DFT results

crystal; space group; system; method; remark; result
AlB2-type TaB2; P6/mmm; Cd substituting for Ta, 1 in 24; HSE06; -; density of states within about 0.4 eV of the Fermi energy 0.260 states/eV per atom
monoclinic Ti₃Cu₂Al₄; C2/m; (001) face, 13.5 Å thin film; PET-OMAD-S (machine-learned potential); -; surface energy σ 1.7 J/m^2
Ca8SnPbO10; P4; -; PBEsol; -; enthalpy of formation -2.7 eV/atom
monoclinic Ca₂PtAu; P2₁/m; (110) face, 10.2 Å thin film; r2SCAN; -; surface energy σ 1.1 J/m^2
BaYBi; I4/mmm; -; GAM; doubtful: it includes the strain energy of another functional's geometry; enthalpy of formation -0.4 eV/atom
hexagonal Sc₃GeN₂; P6₃/mmc; neutral N self-interstitial, calculated in a cell of 36 atoms; MS-B86bl; -; density of states within about 0.4 eV of the Fermi energy 0.208 states/eV per atom
tetragonal TiCoAl₂; P4/mmm; neutral Co vacancy defect, calculated in a cell of 32 atoms; MVS; -; density of states within about 0.4 eV of the Fermi energy 0.717 states/eV per atom
Y3Co2Zn; P4/mmm; -; LDA; -; "density of states within about 0.2 eV of the Fermi energy 0.725 states/eV per atom; spin polarisation near the Fermi level -1.73 %; largest local spin magnetic moment μ_spin 0.242 μB"
tetragonal BeTl₂GeTe₄; I-42m; -; PBEsol; doubtful: the gap is so narrow that the bands may be crossed or inverted; calculated energy gap 0.1 eV
tetragonal NbAu₄; I4/m; (100) face, 9.6 Å thin film; r2SCAN; -; work function φ 5.0 eV
sylvanite AuAgTe₄; -; Se dopant on a Te site (4-fold site), Se doping level: 6.25%; r2SCAN; -; "lattice parameter a 8.963 Å; b-axis lattice constant 4.596 Å; c-axis lattice parameter 10.18 Å; mean distance between the dopant and its 4 nearest neighbours 2.867 Å; relative variation of the volume per atom -1.162 %"
Bi4Si3O12; I-43d; Mg substituting for Si, 1 in 6; MACE-MPA-0 (machine-learned potential); -; energy of substitution 5.2 eV
rhombohedral In₃GaTe₂Se₂; R3m; neutral Te vacancy defect (site 1 of 2), calculated in a cell of 32 atoms; r2SCAN+D3(BJ); -; "average outward displacement of the defect's nearest neighbors -0.339 Å; maximum change in position of a host atom 0.355 Å"
α-elemental bismuth; -; substitutional Rh impurity, substitution level 1/32; r2SCAN; -; energy of substitution 1.0 eV
hexagonal Hf₂Ta₂AlC₃; P6₃/mmc; -; PBEsol; -; density of states within about 0.4 eV of the Fermi energy 0.250 states/eV per atom
tetragonal Mg₄RhNi; I422; (100) face, 12.4 Å thin film; HSE06; -; calculated energy gap 0.0 eV